DFT results

[GGA-PBEsol] MgPd₅P (space group P4/mmm) (remark: not checked against measurements): Sharvin conductance per unit area through the (001) plane = 0.455 ×10¹⁵ S/m², Sharvin conductance per unit area through the (100) plane = 0.341 ×10¹⁵ S/m², Sharvin conductance per unit area through the (110) plane = 0.368 ×10¹⁵ S/m², Sharvin conductance per unit area through the (101) plane = 0.413 ×10¹⁵ S/m², Sharvin conductance per unit area through the (111) plane = 0.409 ×10¹⁵ S/m², mean ballistic G/A, averaged over all planes = 0.417 ×10¹⁵ S/m²
[r2SCAN with spin–orbit coupling] ThCr2Si2-type SrPd₂Sb₂, after r2SCAN structural relaxation: Sharvin conductance per unit area through the (001) plane = 0.555 ×10¹⁵ S/m², Sharvin conductance per unit area through the (100) plane = 0.437 ×10¹⁵ S/m², Sharvin conductance per unit area through the (110) plane = 0.429 ×10¹⁵ S/m², Sharvin conductance per unit area through the (101) plane = 0.459 ×10¹⁵ S/m², Sharvin conductance per unit area through the (111) plane = 0.443 ×10¹⁵ S/m²
[RPBE] FeB-type hafnium monosilicide (remark: not checked against measurements): Sharvin conductance per unit area through the (111) plane = 0.240 ×10¹⁵ S/m², mean ballistic G/A, averaged over all planes = 0.236 ×10¹⁵ S/m²
[LAK] Rh₇B₃ (space group P6₃mc), after r2SCAN structural relaxation: Sharvin conductance per unit area through the (0001) plane = 0.459 ×10¹⁵ S/m², Sharvin conductance per unit area through the (101̄0) plane = 0.521 ×10¹⁵ S/m², Sharvin conductance per unit area through the (112̄0) plane = 0.518 ×10¹⁵ S/m², Sharvin conductance per unit area through the (101̄1) plane = 0.509 ×10¹⁵ S/m²
[GGA-PBEsol] CaZn₂ (space group Imma), r²SCAN geometry, a < b < c setting: Sharvin conductance per unit area through the (001) plane = 0.512 ×10¹⁵ S/m², Sharvin conductance per unit area through the (100) plane = 0.545 ×10¹⁵ S/m², Sharvin conductance per unit area through the (010) plane = 0.494 ×10¹⁵ S/m², Sharvin conductance per unit area through the (110) plane = 0.526 ×10¹⁵ S/m², Sharvin conductance per unit area through the (101) plane = 0.534 ×10¹⁵ S/m², Sharvin conductance per unit area through the (011) plane = 0.502 ×10¹⁵ S/m²
[LAK] Ba2NiSi3 (space group P-62m), r2SCAN structure: Sharvin conductance per unit area through the (0001) plane = 0.414 ×10¹⁵ S/m², Sharvin conductance per unit area through the (101̄0) plane = 0.109 ×10¹⁵ S/m², Sharvin conductance per unit area through the (112̄0) plane = 0.110 ×10¹⁵ S/m², Sharvin conductance per unit area through the (101̄1) plane = 0.388 ×10¹⁵ S/m²
[HSE] TiRuSi (space group Ima2), r2SCAN structure, axes c < a < b: Sharvin conductance per unit area through the (111) plane = 0.198 ×10¹⁵ S/m²
[r²SCAN] L21 ScPt₂In, after r2SCAN structural relaxation (remark: the lattice has imaginary phonons at 295 K in one or more functionals): Sharvin conductance per unit area through the (001) plane = 0.715 ×10¹⁵ S/m², Sharvin conductance per unit area through the (110) plane = 0.785 ×10¹⁵ S/m², Sharvin conductance per unit area through the (111) plane = 0.831 ×10¹⁵ S/m²
[HSE] Nb₄B₃C₂ (space group Cmcm), r2SCAN-relaxed structure, c < a < b: Sharvin conductance per unit area through the (111) plane = 0.408 ×10¹⁵ S/m²
[GGA-PBEsol] Bi₂Nb₃S₆ (space group P6₃/mcm), after r2SCAN structural relaxation: Sharvin conductance per unit area through the (0001) plane = 0.130 ×10¹⁵ S/m², Sharvin conductance per unit area through the (101̄0) plane = 0.230 ×10¹⁵ S/m², Sharvin conductance per unit area through the (112̄0) plane = 0.232 ×10¹⁵ S/m², Sharvin conductance per unit area through the (101̄1) plane = 0.233 ×10¹⁵ S/m²
[r²SCAN] YRu4Sn6 (space group I-42m), r2SCAN structure: Sharvin conductance per unit area through the (001) plane = 0.201 ×10¹⁵ S/m², Sharvin conductance per unit area through the (100) plane = 0.182 ×10¹⁵ S/m², Sharvin conductance per unit area through the (110) plane = 0.173 ×10¹⁵ S/m², Sharvin conductance per unit area through the (101) plane = 0.193 ×10¹⁵ S/m², Sharvin conductance per unit area through the (111) plane = 0.187 ×10¹⁵ S/m²
[LAK] TiOsSi (space group Ima2), r2SCAN-relaxed structure, c < a < b: Sharvin conductance per unit area through the (111) plane = 0.208 ×10¹⁵ S/m²
[LAK] half-Heusler LiInSn, after r2SCAN structural relaxation (remark: its Fermi surface is small, so slight doping could change this greatly): Sharvin conductance per unit area through the (001) plane = 0.0126 ×10¹⁵ S/m², Sharvin conductance per unit area through the (110) plane = 0.0123 ×10¹⁵ S/m², Sharvin conductance per unit area through the (111) plane = 0.0118 ×10¹⁵ S/m²
[HSE] ScNi₂Ga (space group Fm3̄m) (remark: not checked against measurements; this method has a lower state, which isn't used): Sharvin conductance per unit area through the (001) plane = 0.784 ×10¹⁵ S/m², Sharvin conductance per unit area through the (110) plane = 0.879 ×10¹⁵ S/m², Sharvin conductance per unit area through the (111) plane = 0.945 ×10¹⁵ S/m², mean ballistic G/A, averaged over all planes = 0.875 ×10¹⁵ S/m²
[r²SCAN] Ca3Ag8 (space group Im-3m), r2SCAN structure: Sharvin conductance per unit area through the (001) plane = 0.359 ×10¹⁵ S/m², Sharvin conductance per unit area through the (110) plane = 0.364 ×10¹⁵ S/m², Sharvin conductance per unit area through the (111) plane = 0.367 ×10¹⁵ S/m²
[LAK] BaPtIn₂ (space group Cmcm), r2SCAN cell and atomic positions, with b > c > a: Sharvin conductance per unit area through the (111) plane = 0.334 ×10¹⁵ S/m²
[GGA-PBEsol] rock-salt titanium carbide (space group Fm3̄m), after r2SCAN structural relaxation: Sharvin conductance per unit area through the (001) plane = 0.304 ×10¹⁵ S/m², Sharvin conductance per unit area through the (110) plane = 0.319 ×10¹⁵ S/m², Sharvin conductance per unit area through the (111) plane = 0.328 ×10¹⁵ S/m²
[r²SCAN] TaNiGe (space group Pnma), r2SCAN structure, axes b < a < c: Sharvin conductance per unit area through the (001) plane = 0.333 ×10¹⁵ S/m², Sharvin conductance per unit area through the (100) plane = 0.481 ×10¹⁵ S/m², Sharvin conductance per unit area through the (010) plane = 0.357 ×10¹⁵ S/m², Sharvin conductance per unit area through the (110) plane = 0.365 ×10¹⁵ S/m², Sharvin conductance per unit area through the (101) plane = 0.431 ×10¹⁵ S/m², Sharvin conductance per unit area through the (011) plane = 0.352 ×10¹⁵ S/m²
[LAK] half-Heusler NiZnSb (remark: not checked against measurements): Sharvin conductance per unit area through the (001) plane = 0.747 ×10¹⁵ S/m², Sharvin conductance per unit area through the (110) plane = 0.736 ×10¹⁵ S/m², Sharvin conductance per unit area through the (111) plane = 0.783 ×10¹⁵ S/m², mean ballistic G/A, averaged over all planes = 0.757 ×10¹⁵ S/m²
[TASK] ZrGa2-type Al₂Ti, axes labelled so that a is shorter than b (remark: not checked against measurements): Sharvin conductance per unit area through the (001) plane = 0.335 ×10¹⁵ S/m², Sharvin conductance per unit area through the (100) plane = 0.470 ×10¹⁵ S/m², Sharvin conductance per unit area through the (010) plane = 0.396 ×10¹⁵ S/m², Sharvin conductance per unit area through the (110) plane = 0.456 ×10¹⁵ S/m², Sharvin conductance per unit area through the (101) plane = 0.422 ×10¹⁵ S/m², Sharvin conductance per unit area through the (011) plane = 0.343 ×10¹⁵ S/m²
[r²SCAN] Pt₃Bi₂Se₂ (space group I2₁3), after r2SCAN structural relaxation: Sharvin conductance per unit area through the (001) plane = 0.233 ×10¹⁵ S/m², Sharvin conductance per unit area through the (110) plane = 0.228 ×10¹⁵ S/m², Sharvin conductance per unit area through the (111) plane = 0.230 ×10¹⁵ S/m²
[GGA-PBEsol] LaRh2P2 (space group P4/nmm), r2SCAN structure: Sharvin conductance per unit area through the (001) plane = 0.268 ×10¹⁵ S/m², Sharvin conductance per unit area through the (100) plane = 0.466 ×10¹⁵ S/m², Sharvin conductance per unit area through the (110) plane = 0.442 ×10¹⁵ S/m², Sharvin conductance per unit area through the (101) plane = 0.443 ×10¹⁵ S/m², Sharvin conductance per unit area through the (111) plane = 0.430 ×10¹⁵ S/m²
[r2SCAN with spin–orbit coupling] Mg₂Au (space group Pnma), DFT-r2SCAN optimised structure, b0 < a0 < c0: Sharvin conductance per unit area through the (111) plane = 0.670 ×10¹⁵ S/m²
[r2SCAN with spin–orbit coupling] YNiAl₃ (space group Pnma), DFT-r2SCAN optimised structure, b0 < a0 < c0: Sharvin conductance per unit area through the (001) plane = 0.226 ×10¹⁵ S/m², Sharvin conductance per unit area through the (100) plane = 0.278 ×10¹⁵ S/m², Sharvin conductance per unit area through the (010) plane = 0.594 ×10¹⁵ S/m², Sharvin conductance per unit area through the (110) plane = 0.546 ×10¹⁵ S/m², Sharvin conductance per unit area through the (101) plane = 0.272 ×10¹⁵ S/m², Sharvin conductance per unit area through the (011) plane = 0.563 ×10¹⁵ S/m²
[r2SCAN with spin–orbit coupling] LiPd₂Tl (space group I4/mmm), after r2SCAN structural relaxation: Sharvin conductance per unit area through the (001) plane = 0.828 ×10¹⁵ S/m², Sharvin conductance per unit area through the (100) plane = 0.447 ×10¹⁵ S/m², Sharvin conductance per unit area through the (110) plane = 0.512 ×10¹⁵ S/m², Sharvin conductance per unit area through the (101) plane = 0.570 ×10¹⁵ S/m², Sharvin conductance per unit area through the (111) plane = 0.542 ×10¹⁵ S/m²
[LAK] YMgCu₄ (space group F4̄3m) (remark: not checked against measurements): Sharvin conductance per unit area through the (001) plane = 0.524 ×10¹⁵ S/m², Sharvin conductance per unit area through the (110) plane = 0.580 ×10¹⁵ S/m², Sharvin conductance per unit area through the (111) plane = 0.579 ×10¹⁵ S/m², mean ballistic G/A, averaged over all planes = 0.564 ×10¹⁵ S/m²
[LAK] half-Heusler MgCuSn, after r2SCAN structural relaxation: Sharvin conductance per unit area through the (001) plane = 0.702 ×10¹⁵ S/m², Sharvin conductance per unit area through the (110) plane = 0.685 ×10¹⁵ S/m², Sharvin conductance per unit area through the (111) plane = 0.713 ×10¹⁵ S/m²
[r2SCAN with spin–orbit coupling] AuPb₃ (space group I4̄2m), after r2SCAN structural relaxation: Sharvin conductance per unit area through the (001) plane = 0.341 ×10¹⁵ S/m², Sharvin conductance per unit area through the (100) plane = 0.236 ×10¹⁵ S/m², Sharvin conductance per unit area through the (110) plane = 0.230 ×10¹⁵ S/m², Sharvin conductance per unit area through the (101) plane = 0.327 ×10¹⁵ S/m², Sharvin conductance per unit area through the (111) plane = 0.314 ×10¹⁵ S/m²
[GGA-PBEsol] famatinite-type Cu₃AsSe₄, after r2SCAN structural relaxation: Sharvin conductance per unit area through the (001) plane = 0.180 ×10¹⁵ S/m², Sharvin conductance per unit area through the (100) plane = 0.206 ×10¹⁵ S/m², Sharvin conductance per unit area through the (110) plane = 0.203 ×10¹⁵ S/m², Sharvin conductance per unit area through the (101) plane = 0.196 ×10¹⁵ S/m², Sharvin conductance per unit area through the (111) plane = 0.199 ×10¹⁵ S/m²
[GGA-PBEsol] ScCuSi (space group Pnma), DFT-r2SCAN optimised structure, b0 < a0 < c0: Sharvin conductance per unit area through the (111) plane = 0.259 ×10¹⁵ S/m²
[r2SCAN with spin–orbit coupling] SrAuCd (space group Pnma), DFT-r2SCAN optimised structure, b0 < a0 < c0: Sharvin conductance per unit area through the (001) plane = 0.309 ×10¹⁵ S/m², Sharvin conductance per unit area through the (100) plane = 0.316 ×10¹⁵ S/m², Sharvin conductance per unit area through the (010) plane = 0.415 ×10¹⁵ S/m², Sharvin conductance per unit area through the (110) plane = 0.422 ×10¹⁵ S/m², Sharvin conductance per unit area through the (101) plane = 0.322 ×10¹⁵ S/m², Sharvin conductance per unit area through the (011) plane = 0.408 ×10¹⁵ S/m²
[r²SCAN] MoSi2-type Ti2Pd (space group I4/mmm), r2SCAN structure: Sharvin conductance per unit area through the (001) plane = 0.580 ×10¹⁵ S/m², Sharvin conductance per unit area through the (100) plane = 0.727 ×10¹⁵ S/m², Sharvin conductance per unit area through the (110) plane = 0.709 ×10¹⁵ S/m², Sharvin conductance per unit area through the (101) plane = 0.710 ×10¹⁵ S/m², Sharvin conductance per unit area through the (111) plane = 0.705 ×10¹⁵ S/m²